## amorphous SiO2 with 4.1 OH per nm², reaction O-[C5H13O2Si]* + HfCp2Me2 → O-Hf(C5H5)2Me* + [C5H13O2Si]Me (HfCp2Me2 = bis(cyclopentadienyl)dimethylhafnium) at a full inhibitor layer of trimethoxy(propyl)silane (bound by Si(nPr)(OMe)3 + H* → SiC5H13O2* + CH4O; 2.8 per nm²), 1.45 nm² cell, gas at 10 Pa
transition-state theory on optB88-vdW//r2SCAN+rVV10 results
remark: not checked against measurements; from a constrained structure, not a true saddle; one patch of a glass that a learned potential made; the slab has a lower form; with estimated vibrations
activation energy for reaction out of the adsorbed state from the Arrhenius equation at 250 °C: 3.26 eV
log k (base 10, k in s⁻¹) for the surface reaction from the adsorbed state at 250 °C: -19.4
log10 of the reaction probability at 250 °C: -30.3